DFT results

When Nb3Pt4 (I4/mmm) is calculated with DFT (r2SCAN), the volume is 16.6 Å³ per atom. When trigonal GaPbCsCl6 (P312) is calculated with r2SCAN+SOC, the theoretical band gap is 3.82 eV. When Na3Ir3SeS5 (Cm) is calculated with DFT (r2SCAN), the energy of formation is -0.84 eV per atom. When tetragonal SnAg2MgTe4 (I-42m) is calculated with DFT (r2SCAN), the lowest optical phonon at the zone centre (negative if imaginary) is 31.81 cm⁻¹, the mean lattice thermal conductivity at 300 K is 1.351 W/(m K), the lattice thermal conductivity across the c axis at 300 K is 1.427 W/(m K), the lattice thermal conductivity along the c axis at 300 K is 1.200 W/(m K) and the mean lattice thermal conductivity at 300 K with a single isotope of each element is 1.363 W/(m K). When CuHg2GaTe3S (Cm) is calculated with r2SCAN+SOC, the theoretical band gap is 0.00 eV. When CdLuAlSe3Te (P1) is calculated with DFT (r2SCAN), the hole mass (harmonic mean over directions) is 1.316 m_e. We ran rev-vdW-DF2 on trigonal Zr3C2N (P-3m1) (remark: doubtful: it includes the strain energy of another functional's geometry) and found that its energy of formation is -1.36 eV per atom. When tetragonal HgCdZn2S4 (P-42m) is calculated with hybrid DFT (HSE06), the volume is 22.7 Å³ per atom. We ran r2SCAN-L on NbZrCN (Pmm2) and found that its density of states within about 0.2 eV of the Fermi level is 0.243 states/eV per atom. When triclinic Na2AsPS4 (P1) (uniaxial strain ε = +1% along [001]) is calculated with optB86b-vdW, the theoretical smallest direct gap is 1.461 eV. When trigonal Nb2TiCN2 (P-3m1) is calculated with OFR2, the volume is 10.4 Å³ per atom. We ran hybrid DFT (HSE06) on Rb2ZnF6 (Fm-3m) (remark: doubtful: the run may have ended in a false, metastable or unconverged electronic or spin state) and found that its lowest optical phonon at the zone centre (negative if imaginary) is -348.0 cm⁻¹. When rhombohedral TaTlF6 (R-3) is calculated with DFT (r2SCAN) (remark: doubtful), the hole mass (harmonic mean over directions) is 1.020 m_e. When hexagonal Al3CuAu2Y3 (P-62m) is calculated with DFT (LDA) (remark: doubtful: it includes the strain energy of another functional's geometry), the energy of formation is -0.74 eV per atom. When monoclinic CdCu2SiS2Se2 (C2) is calculated with WC, the mean electron mass is 0.11 electron masses. We ran DFT (r2SCAN) on monoclinic Zn2Rb2OSe2 (C2/m) and found that its lowest optical phonon at the zone centre (negative if imaginary) is 69.13 cm⁻¹, its mean electronic relative permittivity is 4.359 and its long-wavelength refractive index (mean over directions) is 2.088. We ran DD-r2SCANH+SOC on Li3Tl2Br5 (C2/m) (+1% biaxial strain in the (001) plane, other dimensions held) and found that its theoretical smallest direct gap is 5.079 eV. When orthorhombic CuV5 (Cmmm) is calculated with PET-OMat-S (machine-learned potential), the energy of formation is 0.06 eV per atom. When AlB2-type CaSi2 (P6/mmm) (at 2.5 GPa) is calculated with DFT (r2SCAN), the density of states within about 0.2 eV of the Fermi level is 0.469 states/eV per atom and the mean Fermi velocity is 6.925 10⁵ m/s. We ran DFT (r2SCAN) on Y5SbBi4 (Immm) and found that its energy of formation is -1.20 eV per atom. We ran DFT-PBEsol on orthorhombic GaZn2Ag4 (Cmmm) and found that its energy of formation is 0.01 eV per atom. We ran HSE06+D3(BJ) on PtNbSe4 (P2/m) (remark: without LO-TO splitting) and found that its top optical phonon is 268 cm⁻¹. When orthorhombic ZnBeTe2 (Pmn2_1) ([001] axis strained by +2.4%, remaining dimensions unchanged) is calculated with DFT (r2SCAN), the static permittivity is 9.6. When spinel nickel germanate is calculated with DFT (r2SCAN), the lowest optical phonon at the zone centre (negative if imaginary) is 167.7 cm⁻¹. When trigonal In4P2AsSb (P3m1) (biaxially strained by -2% in the (0001) plane) is calculated with hybrid DFT (HSE06), the theoretical band gap is 0.00 eV. When Ti5Si (R32) is calculated with optB88-vdW, the density of states within about 0.2 eV of the Fermi level is 0.961 states/eV per atom. When monoclinic Mg3BeTe3S (Cm) is calculated with DFT-PBEsol (remark: without LO-TO splitting), the top optical phonon is 493 cm⁻¹. We ran PET-MAD-S 1.6 (machine-learned potential) on tetragonal AlRhRuNb (P4mm) and found that its volume is 14.8 Å³ per atom. When monoclinic Mo2VS4 (C2/m) is calculated with PBEsol+DMFT (remark: not the ground state), the theoretical band gap is 0.00 eV. When trigonal rubidium tellurite (P321) is calculated with hybrid DFT (HSE06), the lowest optical phonon at the zone centre (negative if imaginary) is 54.04 cm⁻¹. We ran BEEF-vdW on tetragonal ZnIrFe2 (P4/mmm) and found that its energy of formation is -0.06 eV per atom. We ran DFT-PBEsol on tetragonal NbZr2C3 (I4/mmm) and found that its theoretical band gap is 0.00 eV.